## HfCl<sub>4</sub> over Ru(0001) partly covered by a (2×2) O adlayer of one-quarter monolayer in hcp threefold hollows, undissociated, 0.99 molecules/nm²
RPA@PBEsol//r2SCAN+rVV10 results
remark: not checked against measurements
binding energy to the surface (negative if bound): -2.41 eV

## WF<sub>6</sub> adsorption complex on hydroxylated wz-ZnO(10-10) (3.0 terminal OH/nm², 3.0 bridging OH/nm², 3.0 H<sub>2</sub>O/nm²), undissociated, 0.75 molecules/nm²
rev-vdW-DF2//r2SCAN+rVV10 results
remark: not checked against measurements; a bond of the surface opens
binding energy to the surface (negative if bound): -1.26 eV